PbSrHf2O6 in P-6m2, on the lattice of PbSrPt2O6 by DFT (PBEsol) (remark: doubtful) → hole eff. mass (directional harmonic avg.) 1.230 m_e
Ge2VW in Pmm2 by DFT (PBE) → computed E_gap 0.0 eV